Computed values

C4H8CuO6 (P-1, triclinic) by r2SCAN+rVV10 → bulk over shear modulus 2.37, longitudinal sound speed 4.05 km/s, transverse sound speed 2.11 km/s, mean sound speed 2.36 km/s, Debye temperature 334 K, minimum lattice thermal conductivity 1.0 W/(m K)
SnPd2Sr (R-3m, rhombohedral) by r2SCAN → interband ε2 (0.5 eV) 4.1, interband ε2 (0.75 eV) 3.2, interband ε2 (1 eV) 2.5, interband ε2 (1.25 eV) 2.7, interband ε2 (1.5 eV) 12, interband ε2 (2 eV) 5.6
Ga2Au8Cu3 (P2/m, monoclinic) by r2SCAN → states at Fermi level with spin-orbit coupling 0.36 per eV per atom
VZnF6 (C2/m, monoclinic) by HSE06 → computed least direct gap 3.35 eV
Au5Pd6Sb (Immm, orthorhombic) by r2SCAN → interband ε2 (3 eV) 9.8, interband ε2 (5 eV) 6.0
Re2Y3O10 (C2/m, monoclinic) by HSE06 → sizes of the largest moments within atomic spheres (Re) 0.17 μB
Mn2CaP2 (P-3m1, trigonal) by r2SCAN → mean Bader charge (Ca) 1.45 e, mean Bader charge (Mn) 0.89 e, mean Bader charge (P) -1.61 e
Ga2NiSc8 (C2/m, monoclinic) by r2SCAN → plasma frequency 1.46 eV, rms Fermi velocity 1.46 ×10⁵ m/s, resistivity times mean free path 35.6 ×10⁻¹⁶ Ω m², lowest plasma frequency 1.02 eV, highest plasma frequency 1.85 eV, resistivity times mean free path along best axis 23.4 ×10⁻¹⁶ Ω m²
LaRbSeS (R3m, rhombohedral) by r2SCAN + spin-orbit coupling → valence split off energy 0.27 eV, valence spin splitting 0.00 meV, conduction spin splitting 0.00 meV
AmTl3S3 (P21/m, monoclinic) by r2SCAN+rVV10 → computed band gap with spin-orbit coupling 0.00 eV
Zn2O5S (C2/m, monoclinic) by HSE06 → computed least direct gap 5.45 eV, computed band gap with spin-orbit coupling 5.38 eV
AlY2Ca (Immm, orthorhombic) by r2SCAN → mean interband ε2 from 800 to 2500 nm 32
SnFeF6 (C2/m, monoclinic) by r2SCAN+U → net moment 0.00 μB/atom
Rh2CuZn3 (P4/mmm) by r2SCAN → states at the Fermi level per eV per atom of its element (Rh 4d) 0.40, states at the Fermi level per eV per atom of its element (Cu 3d) 0.049, states at the Fermi level per eV per atom of its element (Zn 3d) 0.012
Fe4NiLa5O15 (C2/m, monoclinic) by r2SCAN+U → magnetisation 0.039 T, spin polarisation at Fermi level 85 %
Ru4MgSi3 (P4/mmm, tetragonal) by r2SCAN → interband ε2 (0.5 eV) 21, interband ε2 (0.75 eV) 6.1, interband ε2 (1 eV) 3.3, interband ε2 (1.25 eV) 2.4, interband ε2 (1.5 eV) 2.1, interband ε2 (2 eV) 5.1